{"formula": "TaC", "sg": "Fm-3m", "case": "free-standing [110] NW (diameter 0.6 nm), 8 atoms per repeat, as Ta4C4", "xc": "r2SCAN meta-GGA", "remark": "magnetic here, unlike the bulk, perhaps spuriously", "DOS at EF [states/(eV atom)]": 0.0896}
{"formula": "Ta", "sg": "Im-3m", "case": "randomly placed Ru atoms on Ta sites, 6.0 per 100 lattice sites", "xc": "DFT (PBEsol)", "DOS at EF [states/(eV atom)]": 1.1}
{"formula": "CoSi", "sg": "P213", "case": "free-standing 0.62 nm thick (110) film, 12 atomic layers, both faces Si-terminated and cut 0.58 Å above the next Co/Si layer, with 3.7 N atoms/nm² adsorbed in an ordered layer on the top face", "xc": "PBEsol on rescaled r²SCAN geometries", "remark": "functionals differ widely on its moments", "electronic density of states D(EF) per atom of the conducting material [states/(eV atom)]": 0.754}
{"formula": "non-crystalline Ir35Ti65", "case": "melt-quenched", "xc": "LDA on PBEsol geometries", "remark": "a learned potential made the glass", "DOS at EF [states/(eV atom)]": 1.1}
{"formula": "Ru", "sg": "P6_3/mmc", "case": "random substitution of ruthenium by zinc, 6.2 per 100 lattice sites", "xc": "LDA on PBEsol geometries", "DOS at EF [states/(eV atom)]": 0.82}
{"formula": "PtAl2", "sg": "Fm-3m", "case": "isolated 0.83 nm thick (110) slab, 4 atomic layers", "xc": "r2SCAN meta-GGA", "DOS at EF [states/(eV atom)]": 0.397}
{"formula": "Al3Ir", "sg": "P6_3/mmc", "case": "free-standing [2-1-10] NW (diameter 0.85 nm), 16 atoms per repeat, as Al12Ir4", "xc": "PBEsol + non-self-consistent spin-orbit coupling on rescaled r²SCAN geometries", "remark": "partly reconstructed from the ideal cut", "DOS at EF [states/(eV atom)]": 0.449}
{"formula": "non-crystalline Ru72Si18O10", "case": "melt-quenched", "xc": "DFT (PBEsol)", "remark": "its elements have begun to separate, so it may depend on the cell's size; a learned potential made the glass", "DOS at EF [states/(eV atom)]": 0.81}